Ta8Nb3W2 (P-1), (-211) surface by r2SCAN meta-GGA → surface formation energy 2.64 J/m^2
SrEr2O4 (No. 62) by r2SCAN meta-GGA (remark: 4f moments left out) → total magnetic moment per atom 0.00 Bohr magnetons per atom
RuCdIn2 (P42/mnm) by r2SCAN+rVV10 → bulk modulus 95 GPa
Ag4Hg3Sn2Se9 (Cm) by r2SCAN+rVV10 → formation energy -0.25 eV atom⁻¹